Simulation summary

According to MACE-MPA-0 (machine-learned potential), CoPTe (P21/c) has a ΔE_f of -0.3 eV per atom.

According to r2SCAN+rVV10, Cd incorporated on the Zn sublattice (site 1 of 4) in Ir2AgZn9 (P4/mmm) (site fraction 1/36) has a density of electronic states g(E) within roughly 0.4 eV on either side of the Fermi level of 0.276 states/eV per atom.

At the GGA-PBEsol level, a neutral vacancy on the H sublattice (5-fold site) in γ-GdH3 (24-atom supercell) shows an average outward breathing displacement of the defect's nearest neighbours of -0.066 Å and a maximum change in position of a host atom of 0.368 Å.

At the HISS+SOC level, the (001) facet of BiF3 (Cmcm) (10.9-Å-thick slab) shows an ionization energy of 9.9 eV.

At the PET-OMat-S (machine-learned potential) level, CoNi5PdSb (I212121) shows a ΔE_f of 0.0 eV per atom.

According to mBEEF, L10 CoNi has a magnetic moment of 1.3 μ_B/atom. Experiment gives Co0.5Ni0.5 (alloy, Fm-3m) a saturation moment per atom of 1.14 μB.

According to r2SCAN+D3(BJ), TiZr2TaSe8 (C2/m) has a lattice parameter along the a axis of 25.38 Å, a lattice parameter b of 3.653 Å and a lattice parameter c of 6.329 Å.

According to r2SCAN+D3(BJ), CaOBr (C2/m) has a lattice parameter along the a axis of 6.294 Å, a lattice parameter b of 4.433 Å and a lattice parameter c of 9.273 Å.

According to mTASK, In4Al3AsSb6 (Cm) has a computed largest energy gap near the Fermi level of 1.393 eV and a computed energy of the lowest unoccupied state relative to the highest occupied state of 1.393 eV.

According to WC, Mg2Au3Cu (Cmmm) has a computed band-gap energy of 0.0 eV.

At the r²SCAN level, a neutral vacancy on the Cu sublattice in LaPdCuZn (R3m) (supercell size: 32 atoms, reference: pure elements) shows an E_f of 0.4 eV.

At the r²SCAN level, Cu incorporated on the Cd sublattice in ordered Mg0.5Cd0.5Se0.75Te0.25 (C2) (dopant: Cu, 25%) shows a computed largest energy gap near the Fermi level of 1.776 eV and a computed energy of the lowest unoccupied state relative to the highest occupied state of 0.000 eV.

According to GGA-PBEsol, C incorporated on the N sublattice in MgCoNi2N (P2/m) (site fraction 1/6) has a substitution energy E_sub of 0.4 eV.

At the GGA-PBEsol level, a neutral In antisite on the Se site (3-fold site) in YInSe2 (R3m) (28-atom supercell) shows a largest local spin magnetic moment μ_spin of 0.115 μB.

According to PBEsol+DMFT, Au incorporated on the Ti sublattice in Ti3Pt (Pm-3n) (site fraction 1/24) has a long-time d-shell moment in the paramagnet (maximum over sites) of 0.198 μB and a maximum short-time (τ = 0) d-shell moment of 1.644 μB.

At the r²SCAN level, the (10-11) facet of Fe3AlGe (R-3m) (8.4-Å-thick slab) (remark: doubtful) shows a specific surface energy of 1.8 J m-2.

At the PET-MAD-S 1.6 (machine-learned potential) level, a neutral vacancy on the Sn sublattice (site 2 of 2) in ordered Si0.5Ge0.1Sn0.4 (I-4m2) (supercell size: 30 atoms, reference: pure elements) (remark: doubtful: a label or description may not fit the structure that was computed) shows an E_f of 2.0 eV.

According to BEEF-vdW, the (110) surface of VSn (I4/mmm) (9.0 Å film) has a computed band-gap energy of 0.0 eV.

At the r2SCAN+rVV10 level, a two-dimensional structure of SnMoSe4 (Cm) (4L) shows an electron work function of 5.6 eV.

At the HSE level, a neutral Pt vacancy in TiPtAu (I4mm) (27-atom cell, from the pure elements) (remark: doubtful: it includes the strain energy of another functional's geometry) shows an E_f of 2.3 eV.

According to BEEF-vdW, Co substituting for Cr in Ta3Mo4Cr (P4/mmm) (1 in 4) has a density of electronic states g(E) within roughly 0.4 eV on either side of the Fermi level of 0.657 states/eV per atom, a spin polarisation in the vicinity of the Fermi level of 0.87 %, a net spin magnetic moment per cell of 1.718 μB and a largest local spin magnetic moment μ_spin of 1.361 μB.

According to GGA-PBEsol, the (010) surface of Hf2WTiO8 (Immm) (10.0 Å film) has a magnetic moment of 0.1 μ_B/atom.

At the HSE level, the (100) surface of FePt4Ni3 (I4/mmm) (3.8 Å film) shows a magnetic moment of 1.1 μ_B/atom.

According to LDA, a two-dimensional structure of ordered SnS0.5Se1.5 (Cm) (2L) (remark: doubtful) has an ionization energy of 6.2 eV.

According to r²SCAN, the (110) facet of Nb8Ni (I4/mmm) (6.8-Å-thick slab) has an average nearest-neighbour interatomic distance of 2.734 Å, an extent of the slab's atomic coordinates along the surface normal of 4.405 Å and a shortest interatomic contact of 2.687 Å.

At the PET-OMAD-S+D3(BJ) (machine-learned potential) level, ordered RbKAgAs0.25P0.75 (Cm) shows a transverse elastic wave velocity in the polycrystal of 1.887 km s⁻¹ and a Θ_D (elastic) of 208.4 K.

According to HSE, the (10-10) facet of Ru5Rh (R32) (8.1-Å-thick slab) has a density of electronic states g(E) within roughly 0.2 eV on either side of the Fermi level of 0.962 states/eV per atom.

According to r²SCAN, Ta incorporated on the Y sublattice (14-fold site) in Y6NiIn2 (P-62m) (site fraction 1/18) has a substitution energy E_sub of 1.2 eV.

According to HISS+SOC, the (11-20) facet of CaGeSeO6 (P312) (7.3-Å-thick slab) has a computed direct band gap of 5.035 eV.

According to HSE12s, Sc2ZrN3 (Immm) has a computed band-gap energy of 0.0 eV.

At the GGA-PBEsol level, the (010) facet of Mg3Se2Te (Cc) (6.5-Å-thick slab) shows an EA of 3.4 eV.

According to HSE, Fe4Co4Pt (Imm2) has a magnetic moment of 2.2 μ_B/atom.